DFT-r2SCAN predicts that As$_{2}$CaSi (space group I$\bar{4}$2d) has a m$_{h}$* (harmonic average over directions) of 0.320 mₑ. DFT-r2SCAN gives CdMgSTe (space group Pm) (remark: without LO-TO splitting) a highest phonon wavenumber at q = 0 (without LO–TO splitting) of 334 cm^-1. DFT-r2SCAN gives NbSSb (space group Immm) a DOS near E$_{F}$ (about ±0.2 eV) of 0.746 states/eV per atom. PET-OMat-S+D3(BJ) (machine-learned potential) gives Al$_{2}$As$_{5}$BGa$_{2}$ (space group R3m) (+1.5% (10$\bar{1}$0) biaxial strain) a volume of 21.4 Å³/atom. DFT-PBEsol gives CNNbW (space group Amm2) a DOS near E$_{F}$ (about ±0.2 eV) of 0.131 states/eV per atom. LAK predicts that the Ti-Pt-Ni compound TiPtNi$_{2}$ (space group Cmcm) (remark: doubtful: it includes the strain energy of another functional's geometry) has an enthalpy of formation of -0.59 eV per atom. DFT-PBEsol gives BeInAlTe4 (space group I-4) a K$_{0}$ of 35 GPa. DFT-PBEsol predicts that the Hf-Ir-Ga compound HfIr$_{2}$Ga (space group I4/mmm) has an electron-phonon resistivity at 300 K of 9.3 μΩ-cm. DFT-PBEsol gives Zr$_{3}$CoNi$_{2}$Si$_{3}$ (zirconium cobalt nickel silicide) (space group P$\bar{6}$2m) a lowest q = 0 optical phonon frequency ν$_{opt}$ (minus sign if imaginary) of 151.1 cm^-1, a ρ$_{ab}$ (phonon-limited, 300 K) of 120.7 μΩ-cm, a c-axis resistivity due to electron-phonon scattering at 300 K of 118.2 μΩ-cm, an electron-phonon coupling parameter of 0.574 and an electron MFP at 300 K of 2.837 nm. SevenNet-l3i5 (machine-learned potential) predicts that Cd$_{2}$InN (cadmium indium nitride) (space group R$\bar{3}$m) has a lowest q = 0 optical phonon frequency ν$_{opt}$ (minus sign if imaginary) of 41.22 cm^-1. DFT-HSE06 predicts that ordered AlAs$_{0.8}$Sb$_{0.2}$ (space group I$\bar{4}$m2) (remark: doubtful) has a conduction-band effective mass of 0.34 mₑ. HSEsol+SOC gives TiHf3B4 (space group Pmm2) a DOS near E$_{F}$ (about ±0.2 eV) of 0.362 states/eV per atom.